DFT results

With r²SCAN shifted to the HSE06 gap, we obtain for cubic Li13P4N10Br3 in Fm-3m, cubic a refractive index at long wavelengths of 1.89, an electronic permittivity of 3.59, a refractive index at 589 nm of 1.92, a Abbe number of 42, an onset of direct absorption at 1 per μm of 5.83 eV and a calculated onset above band gap of 1.09 eV.